Q: What does B3LYP-D4/C-PCM with no outer waters give for [TiF3(OH)(H2O)2]⁻(aq) (octahedral coordination, spin doublet)?
A: The min. bond length (Ti-F) is 1.906 angstrom, the maximum bond length r_max(Ti–F) is 1.953 angstrom, the Ti–OH bond length is 1.972 angstrom, the distance from Ti to the nearest coordinated water oxygen is 2.298 angstrom and the longest Ti–water bond distance is 2.344 angstrom.